Within r2SCAN+rVV10, the reaction HfBr3* + F* → Hf vacancy + HfFBr3(g) at a top Hf atom (originally bonded to 6 F; already out on the surface, 6.3 Å from its lattice site) on fluorinated m-HfO2(-111) with 18.3 F/nm² (in a rebuilt form of the surface, 1.31 nm² cell) (remark: not checked against measurements; the surface has many rebuilt forms, and lower ones may exist; the surface is metastable, as it has a lower form) is found to have an etch product desorption energy of 2.60 eV.
Within ωB97M-V//r2SCAN+rVV10, the reaction Ga(NMe2)* + 2 F* → Ga vacancy + GaF2(NMe2)(g) at a top Ga atom (originally bonded to 6 F) on six-coordinated surface site of GaF3(01-12) (2.01 nm² cell) (remark: not checked against measurements; a state may be metastable) is found to have an etch product desorption energy of 4.45 eV.
The reaction PdBr2* → Pd vacancy + PdBr2(g) at a top Pd atom (originally bonded to 4 Cl) on (110) surface of α-PdCl2 (1.55 nm² cell) was studied in RPBE//r2SCAN+rVV10 (remark: not checked against measurements; another spin state is close in energy), where its etch product desorption energy equals 2.25 eV.
The reaction Co(hfac)* + Cl* → CoCl(hfac)(g) at the added Co atom (originally bonded to 4 Cl) on CoCl2(10-14) slab with one more CoCl2 unit (1.49 nm² cell) was studied in RPBE//r2SCAN+rVV10 (remark: not checked against measurements; its electronic state is in doubt), where its etch product desorption energy equals 0.03 eV.
The reaction Li(dmae)* → Li vacancy + Li(dmae)(g) (dmae = 2-dimethylaminoethoxide) at a top Li atom (originally bonded to 5 F) on LiF(100) (1.18 nm² cell) was studied in r2SCAN+rVV10 (remark: not checked against measurements), where its etch product desorption energy equals 3.84 eV.
Within rev-vdW-DF2//r2SCAN+rVV10, the reaction Ni(NMe2)2* → Ni(NMe2)2(g) at the added Ni atom (originally bonded to 4 Cl) on NiCl2(10-14) slab with one more NiCl2 unit (1.44 nm² cell) (remark: not checked against measurements; its electronic state is in doubt) is found to have an etch product desorption energy of 1.62 eV.
Within ωB97M-V//r2SCAN+rVV10, the reaction Ga(THF)2* + 3 F* → Ga vacancy + GaF3(THF)2(g) at a top Ga atom (originally bonded to 3 F and 2 O) on fluorine-passivated β-Ga2O3(010) with 11.6 fluorine atoms per nm² (1.37 nm² cell) (remark: not checked against measurements; a state may be metastable; the surface is metastable, as it has a lower form) is found to have an etch product desorption energy of 4.59 eV.
The reaction Fe(hfac)3* + 3 H* (on O) → Fe vacancy holding 3 H + Fe(hfac)3(g) at a top Fe atom (originally bonded to 5 O) on bare (01-12) face of alpha-phase Fe2O3 (1.35 nm² cell) was studied in rev-vdW-DF2//r2SCAN+rVV10 (remark: not checked against measurements; a state may be metastable; another spin state is close in energy; crowded by its periodic images), where its etch product desorption energy equals 2.42 eV.
Within rev-vdW-DF2//r2SCAN+rVV10, the reaction CuCl(PMe3)2* + H* (on O) → Cu vacancy holding 1 H + CuCl(PMe3)2(g) at a top Cu atom (originally bonded to 1 O) on unpassivated Cu2O(111) surface (1.24 nm² cell) (remark: not checked against measurements; a state may be metastable; its electronic state is in doubt) is found to have an etch product desorption energy of 2.71 eV.
Within RPBE//r2SCAN+rVV10, the reaction Zr(CH3COO)2* + 2 F* → Zr vacancy + ZrF2(CH3COO)2(g) at a top Zr atom (originally bonded to 6 F) on (100) crystal plane of beta-phase ZrF4, as a surface (1.54 nm² cell) (remark: not checked against measurements) is found to have an etch product desorption energy of 0.61 eV.
The reaction Al(THF)2* + 3 F* → AlF3(THF)2(g) at the added Al atom (originally bonded to 5 F) on α-AlF3(01-12) carrying one AlF3 adspecies (1.92 nm² cell) was studied in RPBE//r2SCAN+rVV10 (remark: not checked against measurements; a state may be metastable), where its etch product desorption energy equals 1.50 eV.
Within HSE06-D3(BJ)//r2SCAN+rVV10, the reaction Al(NMe3)2* + 3 F* → Al vacancy + AlF3(NMe3)2(g) at a top Al atom (originally bonded to 3 F and 3 O) on fluorine-passivated α-Al2O3(0001) with 10.2 fluorine atoms per nm² (in a rebuilt form of the surface, 1.37 nm² cell) (remark: not checked against measurements; a state may be metastable; the surface has many rebuilt forms, and lower ones may exist) is found to have an etch product desorption energy of 3.75 eV.
Within HSE06-D3(BJ)//r2SCAN+rVV10, the reaction Sn(Me2amd)3* + F* → Sn vacancy + SnF(Me2amd)3(g) (Me2amd = N,N'-dimethylacetamidinate) at a top Sn atom (originally bonded to 6 F) on SnF4(001) slab (1.65 nm² cell) (remark: not checked against measurements; a state may be metastable) is found to have an etch product desorption energy of 4.62 eV.
The reaction Mg(N2H4)* + 2 F* → Mg vacancy + MgF2(N2H4)(g) at a top Mg atom (originally bonded to 5 F) on MgF2(110) (1.58 nm² cell) was studied in RPBE//r2SCAN+rVV10 (remark: not checked against measurements), where its etch product desorption energy equals 4.52 eV.
Within r2SCAN+rVV10, the reaction Mg(tfac)2* → Mg vacancy + Mg(tfac)2(g) (tfac = trifluoroacetylacetonate) at a top Mg atom (originally bonded to 5 Cl) on MgCl2(10-14) slab (1.56 nm² cell) (remark: not checked against measurements) is found to have an etch product desorption energy of 2.44 eV.
Within rev-vdW-DF2//r2SCAN+rVV10, the reaction Hf(Me2amd)2* + 2 F* → Hf vacancy + HfF2(Me2amd)2(g) (Me2amd = N,N'-dimethylacetamidinate) at a top Hf atom (originally bonded to 6 F) on amorphous HfF4 model (1.39 nm² cell) (remark: not checked against measurements; a state may be metastable; one site of one small amorphous model) is found to have an etch product desorption energy of 2.59 eV.
The reaction Cu(SCH3)* + Cl* → Cu vacancy + CuCl(SCH3)(g) at a top Cu atom (originally bonded to 4 Cl) on CuCl2(001) slab (1.67 nm² cell) was studied in RPBE//r2SCAN+rVV10 (remark: not checked against measurements; a lower magnetic state may exist; its electronic state is in doubt), where its etch product desorption energy equals 1.09 eV.
The reaction CdBr* + F* → Cd vacancy + CdFBr(g) at a top Cd atom (originally bonded to 7 F) on CdF2(111) (1.50 nm² cell) was studied in rev-vdW-DF2//r2SCAN+rVV10 (remark: not checked against measurements), where its etch product desorption energy equals 3.74 eV.
The reaction TiH3* + F* → Ti vacancy + TiH3F(g) at a top Ti atom (originally bonded to 4 O and 2 F) on anatase TiO2(101) after fluorination to 10.3 F nm⁻² (1.16 nm² cell) was studied in RPBE//r2SCAN+rVV10 (remark: not checked against measurements; a state may be metastable), where its etch product desorption energy equals 2.11 eV.
Within r2SCAN+rVV10, the reaction Y(OCH3)2* + F* → Y vacancy + YF(OCH3)2(g) at a top Y atom (originally bonded to 3 O and 3 F) on fluorinated Y2O3(111) surface of the bixbyite phase at a F coverage of 3.1 nm⁻² (1.94 nm² cell) (remark: not checked against measurements) is found to have an etch product desorption energy of 8.77 eV.
Within ωB97M-V//r2SCAN+rVV10, the reaction ZrBr4* → Zr vacancy + ZrBr4(g) at a top Zr atom (originally bonded to 6 F) on (-111) crystal plane of beta-phase ZrF4, as a surface (1.80 nm² cell) (remark: not checked against measurements; a state may be metastable) is found to have an etch product desorption energy of 1.37 eV.
Within ωB97M-V//r2SCAN+rVV10, the reaction Sc(en)* + 3 F* → Sc vacancy + ScF3(en)(g) (en = ethylenediamine) at a top Sc atom (originally bonded to 5 F) on ScF3(100), fivefold site (1.62 nm² cell) (remark: not checked against measurements; includes a rearrangement of the surface; the vacancy's form may be peculiar to r2SCAN+rVV10) is found to have an etch product desorption energy of 5.84 eV.
Within rev-vdW-DF2//r2SCAN+rVV10, the reaction La(OCH3)2* + Cl* → La vacancy + LaCl(OCH3)2(g) at a top La atom (originally bonded to 8 Cl) on LaCl3(10-10) slab (1.96 nm² cell) (remark: not checked against measurements) is found to have an etch product desorption energy of 4.51 eV.
The reaction Cu(TMEDA)* + Cl* → Cu vacancy + CuCl(TMEDA)(g) (TMEDA = tetramethylethylenediamine) at a top Cu atom (originally bonded to 3 Cl) on CuCl(110) slab (1.60 nm² cell) was studied in RPBE//r2SCAN+rVV10 (remark: not checked against measurements; the whole slab distorted, so it may not be the real surface), where its etch product desorption energy equals 0.21 eV.